Calculated properties

[LDA] monoclinic CoNiAl2 (space group P21/m, #11), constrained to the CoNiSi2 lattice: density of states within about 0.2 eV of the Fermi level = 0.684 states/eV per atom
[PBEsol] monoclinic TaNb3Ru2Si4 (space group Cm, #8): density of states within about 0.2 eV of the Fermi level = 0.617 states/eV per atom
[r²SCAN+rVV10] rhombohedral Co3Cu2AgIn2 (space group R3m, #160): density of states within about 0.2 eV of the Fermi level = 0.522 states/eV per atom, spin polarisation near the Fermi level = -43.65 %, largest spin moment on one atom = 1.799 μB
[PBEsol] trigonal V2MoO6 (space group P-31m, #162), (0001) biaxial strain, ε∥ = +3.6%, ε⊥ = 0: density of states within about 0.2 eV of the Fermi level = 0.410 states/eV per atom, spin polarisation near the Fermi level = 75.93 %, largest spin moment on one atom = 1.393 μB, energy relative to the unstrained cell = 41.30 meV/atom, mean in-plane stress, positive in tension = 17.89 GPa
[PBEsol] β-CeZnPO: density of states within about 0.2 eV of the Fermi level = 1.371 states/eV per atom, spin polarisation near the Fermi level = 92.21 %, largest spin moment on one atom = 0.842 μB
[LAK] trigonal Al2Ga2N3As (space group P3m1, #156), -3.6% strain along [0001], no Poisson relaxation: density of states within about 0.2 eV of the Fermi level = 0.055 states/eV per atom
[LDA] ScZrP2 (space group P4/mmm): density of states within about 0.2 eV of the Fermi level = 0.356 states/eV per atom, mean Fermi velocity = 6.758 10⁵ m/s
[LDA] Ir7Pb (space group Fm-3m) (remark: doubtful): density of states within about 0.2 eV of the Fermi level = 0.820 states/eV per atom